crystal; space group; system; theory; computed widest gap in the density of states around E_F [eV]; computed occupied-unoccupied gap [eV]
Y3Sc4N7; R3m; Sr substituting for Y (site 3 of 3), 1 in 9; r2SCAN+D3(BJ); 0.489; 0.000